Computed values

orthorhombic ReSc3C4 [No. 71]
functional: r2SCAN+rVV10
magnetic moment per atom: 0.00 μB/atom